Simulation summary

At the rev-vdW-DF2//r2SCAN+rVV10 level, the reaction I* + H* → HI(g) (recombinative desorption) at an adatom and the nearest rest atom (Ge-I and Sn-H) on otherwise clean Ge(111)-2×2 with adatoms (1.66 nm² cell) (remark: r2SCAN+rVV10 missed its lab check on barriers; the saddle may be that of another motion) shows a forward activation energy of 0.74 eV, a reverse barrier height with respect to the products in their adsorbed state of 0.05 eV and an overall energy barrier including desorption (largest rise from any state to a later one) of 1.01 eV. According to PBEsol on HSE06 geometries, Mn incorporated on the Zr sublattice in m-ZrO2 (charge -1, spin 2, about C1 symmetry, nucleus: Zr with 7 O at 2.05 to 2.28 Å, 3.13 Å from the atom with the most spin) (remark: hardly checked against measurements for such a metal; the isotropic part lacks core polarization) has a b(⁹¹Zr) (axial hf coupling, A∥ = a + 2b) of -0.49 MHz. At the DFT-r2SCAN level, an O atom (bonded to 4 Zn; 3.08 Å from the defect) at interstitial H (charge -1; as a hydroxyl; nearest metals Zn at 2.4 Å, Ga at 2.4 Å, Zn at 2.5 Å, Zn at 2.6 Å and Ga at 2.6 Å) in amorphous In-Ga-Zn oxide (In:Ga:Zn = 1:3:6) (remark: such values missed their lab check; a learned potential made the glass; metals trap two of the electrons, and in HSE06 such forms are almost never as stable as charge +1; includes a lasting rearrangement of the glass) shows a nuclear quadrupole coupling constant C_Q of ¹⁷O of 3.92 MHz and an asymmetry parameter η of the electric field gradient tensor of 0.32. At the r2SCAN+rVV10 with PBEsol's Born charges and ε∞ level, rutile-structured TiO2 with Ti-site co-substitution of 1 Be and 1 W per 16-f.u. supercell (lowest arrangement found, stress-free, space group P1, the ideal rutile cell's axes a ≤ b, single domain at 0 K and fixed strain) (remark: this method missed its lab check; the rutile cell is partly reconstructed; the rutile cell can't hold a distortion that may lower it; the cell is polar, so this may be a frozen ferroelectric's response; undoped rutile TiO2 comes out much too soft) shows a lowest principal static dielectric constant of 92.7, an intermediate principal static dielectric constant of 116 and a static dielectric constant εs (largest principal component) of 156. At the DFT-r2SCAN level, an O atom (neighbours Zn at 2.02 Å (which has 4 O), Zn at 2.02 Å (4 O), Zn at 2.05 Å (4 O), In at 2.15 Å (5 O); 1.66 Å from the defect) at an O vacancy (charge +2; the missing O was bonded to 1 In and 3 Zn; nearest metals Zn at 1.8 Å, In at 2.5 Å, Zn at 2.5 Å, Zn at 2.6 Å and In at 3.3 Å) in amorphous In-Zn mixed oxide with a molar In-to-Zn ratio of 1:2 (remark: such values missed their lab check; a learned potential made the glass; includes a lasting rearrangement of the glass) shows a nuclear quadrupole coupling constant C_Q of ¹⁷O of -2.76 MHz and an asymmetry parameter η of the electric field gradient tensor of 0.65. At the DFT-r2SCAN level, interstitial N diffusion in trigonal Ta2C (P-3m1) (at the highest saddle for diffusion in three dimensions, N next to 6 Ta, host C displaced off the lattice sites) shows a minimum N-Ta distance of 2.13 angstrom and a d(N–V_C) with the vacancy at the nearest ideal C site of 0.12 angstrom. According to HISS, Ti incorporated on the La sublattice in hexagonal La2O3 (net spin 1 μB at charge 0 and 0 μB at charge -1, in a metastable form at charge 0) (remark: the spin is unsure; a lower electronic state was found; one vibration describes it poorly; the host also self-traps holes; such values missed their lab check) has an emission FWHM at 0 K for hole capture in charge state -1 of 0.38 eV. According to B3LYP-D4/C-PCM, the Zr(OH)3-OZr(OH)3 cluster model of ZrO2 at the fourth transition state of its aqueous Zr-O bond cleavage by H3PO4 (no further explicit waters, etchant at 1 mol/L, a path on which the metal first binds the new group; at this point: Zr-O forms) has an internuclear distance of the scissile Zr–O bond to the leaving group of 2.088 angstrom, an absolute value of the imaginary frequency of 65 cm⁻¹, a length of the forming Zr–O bond of 3.175 angstrom and an angle θ between the incipient bond and the bond to the leaving group (LG) of 75 deg. According to RPBE on r2SCAN geometries, vacancy-mediated migration of Rh in hexagonal NbB2 (P6/mmm) (on Nb's site, paired with a vacancy of Nb) (remark: not checked against measurements) has a solute–vacancy binding energy (positive = attractive) of -0.04 eV. According to DFT-r2SCAN, the V_Ti–He complex in tetragonal AlTiN2 (I4_1/amd) (He next to 6 N, one Al atom moved from its own site to a site of Ti) (remark: rough, from a coarse k-mesh) has a trace of the relaxation volume tensor of -1.6 Å^3. According to r2SCAN on HSE06 geometries, a complex of the O interstitial and a substitutional Se dopant in Si (charge +1, spin 1/2, about Cs symmetry, nucleus: Si with 4 Si at 2.35 to 2.36 Å, 3.7 Å from the atom with the most spin, mean of 2 alike) (remark: probably depends on the cell's size; the isotropic part lacks core polarization) has an isotropic hyperfine interaction with the ²⁹Si nucleus of -19.0 MHz and an anisotropic ²⁹Si hyperfine constant b (A∥ = a + 2b) of -0.97 MHz. At the PBEsol on HSE06 geometries level, Y on Hf's site next to Zr on Hf's site in monoclinic HfO2 (P21/c) (charge +1, spin 1, about C1 symmetry, nucleus: O with 3 Hf at 2.08 to 2.36 Å and 1 O at 2.27 Å, 2.67 Å from the atom with the most spin) shows an a_iso(¹⁷O) of -21.5 MHz, an anisotropic part b of the ¹⁷O hyperfine interaction (A∥ = a_iso + 2b) of -25.5 MHz, an oxygen-17 quadrupole coupling constant (QCC) of -5.16 MHz and a Voronoi spin population of the atom of 0.470 electrons. At the binary-encounter-Bethe (BEB) theory on G0W0 levels//ωB97X-D3(BJ) level, gaseous RuEt (name: ethylruthenium) (remark: not checked against measurements; a species has a lower, rearranged form) shows a σ_max (total electron-impact ionization) of 14.9 Å² and an electron impact energy at maximum σ_ion of 66 eV. At the rev-vdW-DF2//r2SCAN+rVV10 level, iPrOH adsorbed on bare In0.5Ga0.5As(110) (coverage 0.69 per nm², intact) (remark: the same calculation in r2SCAN+rVV10 missed its lab check; the alloy is an ordered stand-in) shows an E_ads (negative for stable adsorption) of -0.93 eV. At the DFT-r2SCAN level, a Zn atom (bonded to 4 O; 3.74 Å from the defect) at an O vacancy with one H 3.9 Å away (charge -1; as H on metal; the missing O was bonded to 1 Ga and 3 Zn; the metals nearest to the vacant site are Zn at 1.5 Å, Zn at 1.6 Å, Zn at 1.8 Å, Zn at 2.0 Å and Zn at 3.3 Å) in amorphous Ga-Zn mixed oxide with a molar Ga-to-Zn ratio of 1:2 (remark: such values missed their lab check; a learned potential made the glass; metals trap two of the electrons, and in HSE06 such forms are almost never as stable as charge +1) shows a nuclear quadrupole coupling constant C_Q of ⁶⁷Zn of -20.9 MHz and an asymmetry parameter η of the electric field gradient tensor of 0.29. According to transition-state theory with Eckart tunneling on PW6B95-D3(BJ)//ωB97X-D3(BJ), the gas-phase Rh(hfac)(CO)2 + SiH2Cl2 oxidative addition yielding RhH(SiHCl2)(hfac)(CO)2 (hfac: hexafluoroacetylacetonate) (remark: the same calculation in ωB97M-V missed its lab check on rates; may be far slower at low pressure) has a log10 k_HPL at 100 °C (k in cm³/molecule/s) of -22.7, a log10 k_HPL at 200 °C (k in cm³/molecule/s) of -21.2, a log10 k_HPL at 300 °C (k in cm³/molecule/s) of -20.1 and a log10 k_HPL at 400 °C (k in cm³/molecule/s) of -19.4.